Calculated properties

Bi2SnSr2 in #36; PET-OMat-S (machine-learned potential); volume 37.5 Å³/atom
Zr2NbNi2 in Immm; DFT (LDA); average DOS within approximately ±0.2 eV of the Fermi level 1.173 states/eV per atom
Ge2C3 in C2/m, on the lattice of Si2C3; hybrid DFT (HSE06); calculated min. direct gap 1.540 eV
BaSr5Si2O10 in Fmm2, -1.2% biaxial strain in the (001) plane; hybrid DFT (HSE06); calculated band-gap energy 5.25 eV